compound & space group & case & functional & remark & result \\
\hline
Al$_2$O$_3$ on the cation-terminated In$_{0.5}$Ga$_{0.5}$As(001) surface & - & Ga atom (bonded to 1 O at 1.89 Å, 1 Cl at 2.26 Å and 2 As at 2.45 to 2.53 Å; bonded to the added Cl; 0.6 Å into the In0.5Ga0.5As from the interface) at a Ga dangling bond (backed by two As and one O) with added Cl (charge 0; 0.1 Å into the In0.5Ga0.5As from the interface) in a stack & HSE & one small model of the interface; the alloy is an ordered stand-in & intrinsic-atomic-orbital (IAO) charge of Ga (ground state) 0.56 e \\
4H-SiC & - & substitutional Ir on the Si site ($\mathrm{Ir_{Si}}$), 4H polytype, charge -2, spin 3/2, on the hexagonal site of Si, about C3v symmetry, nucleus: Ir with 4 C at 2.06 to 2.08 Å, part of the defect and with the most spin & PBEsol on HSE06 geometries & transition-metal guests' couplings missed their lab check; the orbital term is left out, and may be large; the isotropic part lacks core polarization & axial ¹⁹³Ir hyperfine coupling b (A∥ = a + 2b) -0.50 MHz \\
AlN(10-10) with one OH on each surface Al atom and one H on each surface N atom & - & B atom (bonded to 3 Cl, and to O of the surface) of intact adsorbed BCl3, coverage 1.08 per nm² & PBEsol ΔSCF on r2SCAN+rVV10 geometries & its lab check passed, but had no case like this; the surface is metastable, as it has a lower form; a bond of the surface opens & core-level B 1s binding energy (from the vacuum level of the adsorbate-free surface, calibrated to one measured line) 197.04 eV \\
bare buckled-dimer Ge(100)-p(2×2) + Br (6.3 nm⁻²) & - & recoil ejection of Br from the surface, kick along the outward normal to the Br atom, which has 1 Br-Ge bond to the surface and is outermost, 1.28 nm² cell at 0 K & r2SCAN molecular dynamics & not checked against measurements & outward kinetic energy left to the Br once it has escaped (estimated after a recoil of 3.941 eV) 0.21 eV; outward kinetic energy left to the Br once it has escaped (estimated after a recoil of 4.702 eV) 1.06 eV \\
GaP & F-43m, no. 216 & V_Ga at the Ga core of the 30° Shockley partial dislocation, Burgers vector 1/6⟨112⟩, line along ⟨110⟩, glide plane (111), core structure: glide set, with its core atoms paired along the line, one defect per 15.4 Å of line & HSE06 on r2SCAN geometries & not checked against measurements & most stable charge state (at the core, Fermi level at mid-gap) -1 e; most stable charge state (in the bulk, Fermi level at mid-gap) -2 e; transition level above the bulk valence band (+3/+1, in the bulk) 0.37 eV; transition level above the bulk valence band (+1/-2, in the bulk) 1.01 eV; transition level above the bulk valence band (-2/-3, in the bulk) 1.12 eV \\
interstitial H near the interface of amorphous ZrO2 on amorphous Al2O3 & - & 1.4 Å into the amorphous Al2O3 from interface 2, bonded to 1 O at charge +1, bonded to 1 Zr at charge -1 & HSE & one site in one model & net spin moment (charge state -1) 0.00 μB; length of the H atom's shortest bond, to Zr (charge state -1) 1.870 Å; intrinsic atomic orbital (IAO) charge of the H atom (charge state -1) -0.26 e \\
Si(001)-(2×1):H surface & - & band of the bend of SiH bonded to two Si (mixed with the bend of H bonded to two Si; the lower in wavenumber of 2 such; one mode per cell) at the reacting site after the step H* + H* → H2(g) (with both atoms from the first of two neighbouring top atoms that aren't dimerised (SiH-H and SiH-H); each site atom also has an outer H), 2.4 nm² cell & rev-vdW-DF2 & not checked against measurements; the product may have lower forms & infrared intensity (per cell, field normal to the surface) 0.1 km/mol \\
MgO & Fm-3m, no. 225 & V_O, charge +2 & r2SCAN + T-matrix & not checked against measurements; the defect's scattering is probably a little low; a charged defect's resonance can depend on the cell's size; a lower structure may have been missed; this charge state may not be the stable one & lowest resonant phonon-scattering frequency (sharp or broad, from the scattering phase shifts) 9.9 THz \\
amorphous phase of In-Ga-Zn-O with 1:3:6 cation stoichiometry & - & O atom (bonded to 2 Ga and 1 Zn; to 2 Ga and 2 Zn without the defect; 3.16 Å from the defect) at an O vacancy with one H 2.5 Å away (charge -1; as H on metal; the missing O was bonded to 1 Ga and 2 Zn; the metals nearest to the vacant site are Zn at 1.3 Å, Ga at 1.7 Å, Ga at 2.8 Å, Zn at 2.9 Å and Zn at 3.4 Å) & LAK on r2SCAN geometries & such values missed their lab check; a learned potential made the glass; metals trap two of the electrons, and in HSE06 such forms are almost never as stable as charge +1 & quadrupole coupling C_Q of ¹⁷O 3.21 MHz \\
CH$_3$OH* → CH$_2$OH* + H* on Ru(0001) precovered with 5.9 Cl/nm² & - & 1.02 nm² cell & harmonic transition-state theory on optB88-vdW//rev-vdW-DF2 & the same calculation in rev-vdW-DF2 missed its lab check on clean surfaces' barriers & log10 of the forward rate constant in s⁻¹ (200 °C) 3.3; log10 of the forward rate constant in s⁻¹ (300 °C) 4.9; log10 of the forward rate constant in s⁻¹ (400 °C) 5.9; log10 of the backward rate constant in s⁻¹ (300 °C, per site at unit coverages) 7.5 \\
the aqueous cleavage of the Ga-O bond of Ga(OH)2(H2O)-OIn(OH)2(H2O) (a cluster model of an oxide of In, Ga, Zn or Sn, such as IGZO or ITO) by F⁻ & - & 3 further explicit waters, etchant at 1 mol/L, a path on which the metal first binds the new group & PBE0-D3(BJ)/SMD//B3LYP-D4 & this method missed its lab check; the metal has fewer neighbors than in many solids, so may react far more easily than its film; the metal may hold too few waters; ωB97M-V's barriers on metals are below measured ones; forms with a further bridge, which can be much lower, were left out & Gibbs energy barrier at 25 °C (largest rise from the reactants or any minimum reached first) 29.4 kJ/mol; log10 of the Eyring rate per bond in s⁻¹ (25 °C, 1 mol/L of etchant) 7.6 \\
MgZnO$_2$ & Pmc2$_1$, no. 26 & substitutional Ru on the Mg site ($\mathrm{Ru_{Mg}}$), an ordered alloy & HSE & less sure for a partly filled d or f shell; a charge may not be stable; the host's gap may be too narrow & transition level above valence band (+3/+2) 0.30 eV; transition level below conduction band (+3/+2) 3.57 eV \\